Simulation summary

## clean W(110) surface, reaction Hf(NEtMe)4 → Hf(NEtMe)3* + NEtMe* (Hf(NEtMe)4 = tetrakis(ethylmethylamido)hafnium) at a full inhibitor layer of acetic acid (bound by AcOH → C2H3O2* + ½ H2; 7.4 per nm²), 1.48 nm² cell
optB88-vdW//r2SCAN+rVV10 results
remark: not checked against measurements; a surface atom is drawn up, over an unknown barrier; from a constrained structure, not a true saddle; the inhibitors move aside, over an unknown barrier
transition-state energy (relative to the separated reactants): 6.25 eV
activation barrier (from the adsorbed state): 7.15 eV
shift of the transition-state energy by the inhibitor (inhibited less uninhibited surface, each at its best site): 8.93 eV

## amorphous SiO2 with 4.1 OH per nm², reaction O-H* + Hf(NMe2)4 → O-Hf(NMe2)3* + HNMe2 (Hf(NMe2)4 = tetrakis(dimethylamido)hafnium) at a full inhibitor layer of acetic acid (bound by AcOH + OH* → C2H3O2* + H2O; 3.4 per nm²), less one molecule per cell,, 1.45 nm² cell
r2SCAN+rVV10 results
remark: not checked against measurements; from a constrained structure, not a true saddle; one patch of a glass that a learned potential made; the slab has a lower form
transition-state energy (relative to the separated reactants): -0.89 eV
activation barrier (from the adsorbed state): 0.12 eV

## clean Cu(111) surface, reaction HfI4 → HfI3* + I* at a full inhibitor layer of butanethiol (bound by BuSH → C4H9S* + ½ H2; 6.1 per nm²), 1.48 nm² cell
r2SCAN+rVV10 results
remark: not checked against measurements; a higher saddle may lie on the way; an inhibitor lifts off the surface, over an unknown barrier; an unconfirmed saddle; includes a rearrangement of the surface; the inhibitors move aside, over an unknown barrier
transition-state energy (relative to the separated reactants): 1.58 eV
activation barrier (from the adsorbed state): 1.97 eV
shift of the transition-state energy by the inhibitor (inhibited less uninhibited surface, each at its best site): 4.21 eV

## a-Al$_2$O$_3$ with an OH site density of 7.2 sites/nm², reaction O-[C6H15Si]* + MoO2Cl2 → O-MoOCl2(O[C6H15Si])* at a full inhibitor layer of butyl(dimethylamino)dimethylsilane (bound by SiMe2(nBu)(NMe2) + H* → SiC6H15* + C2H7N; 2.7 per nm²), 1.11 nm² cell
r2SCAN+rVV10 results
remark: not checked against measurements; a higher saddle may lie on the way; an unconfirmed saddle; one patch of a glass that a learned potential made; the slab has a lower form
transition-state energy (relative to the separated reactants): 0.72 eV
activation barrier (from the adsorbed state): 1.20 eV

## amorphous HfO2 with 6.7 OH per nm², reaction HfCl4 → HfCl3* + Cl* at a full inhibitor layer of trimethoxy(propyl)silane (bound by Si(nPr)(OMe)3 + H* → SiC5H13O2* + CH4O; 2.5 per nm²), 1.19 nm² cell
ωB97M-V//r2SCAN+rVV10 results
remark: not checked against measurements; from a constrained structure, not a true saddle; one patch of a glass that a learned potential made; the top may be a constrained point on the way into the layer
transition-state energy (relative to the separated reactants): -0.69 eV
shift of the transition-state energy by the inhibitor (inhibited less uninhibited surface, each at its best site): 1.86 eV

## clean Ru(0001) surface, reaction CCTBA → C12H9Co2O6* + H* (by C-H scission; CCTBA = dicobalt hexacarbonyl tert-butylacetylene), 1.01 nm² cell
optB88-vdW//r2SCAN+rVV10 results
remark: r2SCAN+rVV10 missed its lab check on barriers
transition-state energy (relative to the separated reactants): -5.57 eV

## glassy Si$_4$O$_5$N$_2$, reaction Si-N + HF → Si-F + H-N of one molecule with one Si-N bond, at one 1.71 Å bond picked as typical, with the attacked Si bonded to 1 O and 3 N, and the leaving N to 3 Si at angles of 113° and 119° to the bond
rev-vdW-DF2 on r2SCAN+rVV10 geometries results
remark: barely checked against measurements; a learned potential made the glass; probably about 0.2 eV too low, to judge by coupled cluster on molecules; the attacked bond doesn't fully break
transition-state energy (relative to the free gas and the empty glass): 1.06 eV
activation barrier (from the molecule's lowest state beside the bond): 1.50 eV

## hydroxylated m-ZrO$_2$($\bar{1}$11), bridging OH coverage 4.5 nm⁻², reaction O-H* + HfCl4 → O-HfCl3* + HCl at a full inhibitor layer of butanal (bound by butanal + H* → C4H9O*; 3.0 per nm²), 1.33 nm² cell
HSE06-D3(BJ)//r2SCAN+rVV10 results
remark: not checked against measurements; a lower path may exist; from a constrained structure, not a true saddle; the top may be a constrained point on the way into the layer
transition-state energy (relative to the separated reactants): -0.28 eV
shift of the transition-state energy by the inhibitor (inhibited less uninhibited surface, each at its best site): 2.52 eV

## amorphous Si$_3$N$_4$ with surface densities of 4.3 NH$_2$ and 4.3 NH per nm², reaction RuO4 → RuO4* (in which the surface's Si-N bond parts) at a full inhibitor layer of 1,2,4-triazole (bound by triazole + NH2* → C2H2N3* + NH3; 3.4 per nm²), less one molecule per cell,, 1.16 nm² cell
r2SCAN+rVV10 results
remark: not checked against measurements; from a constrained structure, not a true saddle; its edge-sharing tetrahedra may be unusually reactive; one patch of a glass that a learned potential made; the slab has a lower form
transition-state energy (relative to the separated reactants): 2.66 eV
activation barrier (from the adsorbed state): 3.29 eV
shift of the transition-state energy by the inhibitor (inhibited less uninhibited surface, each at its best site): 2.26 eV

## bare Mo(110), reaction Mo(PhEt)2 → Mo(PhEt)* + PhEt* (Mo(PhEt)2 = bis(ethylbenzene)molybdenum) at a full inhibitor layer of butanethiol (bound by BuSH → C4H9S* + ½ H2; 5.9 per nm²), less one molecule per cell,, 1.54 nm² cell
rev-vdW-DF2//r2SCAN+rVV10 results
remark: not checked against measurements; a structure isn't fully relaxed; from a constrained structure, not a true saddle; the inhibitors move aside, over an unknown barrier
transition-state energy (relative to the separated reactants): 8.17 eV
shift of the transition-state energy by the inhibitor (inhibited less uninhibited surface, each at its best site): 11.07 eV